Calculations on the (001) ZrTa₂C₃ surface [Immm] (9.6 Å thick) with vdW-DF-cx yield a work function of 4.21 eV.
With GGA-PBEsol, we obtain for the (110) B2 CoFe surface (5.9 Å thick) a surface energy of 2.66 J/m².